Formula; Symmetry; System; Method; DOS within ~0.2 eV of EF [states/eV per atom]
Hf2Si; I4/mcm; +3% strain along the [100] axis, no transverse cell relaxation; WC; 0.421